DFT results

We ran one-shot HSE06 on r²SCAN+rVV10 orbitals and geometries on a free-standing (001) film of 6 cation layers cut from polar orthorhombic (Pca21) Hf0.5Zr0.5O2 (polar axis c, Hf and Zr in alternate planes, 1×2 cell, with 2 × (OH⁻ added on the positive face and H⁺ added on the negative face), doped with 2 Dy for Hf and 1 O vacancy per 53 Å² cell, dopants in the outermost cation layer at the polarization's positive face) (remark: the same calculation in r2SCAN+rVV10 missed its lab check; includes a lasting rearrangement of the host; includes the doped film's leaving its phase with the dopants in the middle; includes a move of the O vacancy to the surface with the dopants in the middle) and found that its segregation energy of Dy from the film's middle, negative if favorable is 0.334 eV per Dy.